First-principles data

formula; system; functional; remark; result
bare Ru(0001); ordered monolayer of the alcohol C8H18O (R-OH → RO* + ½ H2, R = octyl), 3.97 molecules per nm², 1 per cell; optB88-vdW on rev-vdW-DF2 geometries; "this kind of calculation missed its lab check; such changes were mostly too negative; noisy by about 0.05 eV"; work function change upon coating -1.89 eV
initially bare rutile TiO2(110) surface at HCl coverage of 2.6 nm⁻²; surface unit cell of 1.15 nm²; r²SCAN+rVV10; sensitive to the slab's thickness; "mean net atomic charge (Bader) of added H with 1 O neighbors 0.62 e; d(H-O), mean for added H bonded to 1 O 0.973 Å"
Σ75 (7-51)[11-2] symmetric tilt grain boundary in CsCl-type RuAl; -; LDA + Landauer transport; "the same calculation in r2SCAN missed its lab check on pure metals' clean boundaries; its magnetic state is unsure"; "area-normalized resistance 0.991 fΩ m²; mean probability of electron backscattering at the interface 57.5 %; Landauer conductance per unit cross-sectional area 0.5796 ×10¹⁵ S/m²"
fluorine substituting for oxygen in amorphous indium gallium zinc oxide (In:Ga:Zn = 1:4:1); at an O site with original bond lengths of 1.85, 1.90 and 2.13 Å (Ga–O) and 2.20 Å (Zn–O); HSE06 (relaxed in HSE06); "a learned potential made the glass; not checked against measurements; one site in one model"; (1-/1+) defect level below the bottom of the conduction band -0.61 eV
amorphous-phase InGaZnO4; "13 non-hydroxyl O atoms (those within 4 Å of the defect) at interstitial H (charge -1; as a hydroxyl; nearest metals Ga at 2.4 Å, Ga at 2.5 Å, Ga at 2.7 Å, In at 2.8 Å and Ga at 2.9 Å)"; r2SCAN meta-GGA; "not checked against measurements; a learned potential made the glass; it may ionize in a larger cell; metals trap two of the electrons, and in HSE06 such forms are almost never as stable as charge +1; without the cell's charged background, about 0.2 eV higher per unit of positive charge"; average initial-state O 1s BE shift vs. the same atoms in the defect-free cell 0.02 eV
amorphous HfO2 surface bearing 6.7 OH groups per nm²; "reaction O-H* + HfCp2Cl2 → O-Hf(C5H5)2Cl* + HCl (HfCp2Cl2 = dichlorobis(cyclopentadienyl)hafnium) at a full inhibitor layer of acetic acid (bound by AcOH + OH* → C2H3O2* + H2O; 6.7 per nm²), less one molecule per cell,, supercell area 1.19 nm², p_gas = 10 Pa"; transition-state theory on HSE06-D3(BJ)//r²SCAN+rVV10; "not checked against measurements; a lower path may exist; a surface atom is drawn up, over an unknown barrier; an unconfirmed saddle; one patch of a glass that a learned potential made; with estimated vibrations"; log10(k/s⁻¹) from the adsorbed state at 250 °C -7.3
wurtzite polymorph of GaN with 2.08 vacancies per 100 cation sites charge-balanced by 2.08 vacancies per 100 N sites; σ = 0, Ga47N47 cell, uniform +P → layered hexagonal → −P switching; r²SCAN+rVV10; -; "V‡ per cation site 22.21 Å^3; (c/a)_TS 1.415; computed bandgap (at the transition state) 1.02 eV"
step RhCl(CO)2* + H* → Rh(CO)2* + HCl* on Rh(111) with a preadsorbed H coverage of 11.9 nm⁻²; 1.01 nm² surface supercell; RPBE//rev-vdW-DF2; no saddle was found on the path; barrier along the proposed path, relative to the separately adsorbed reactants 0.82 eV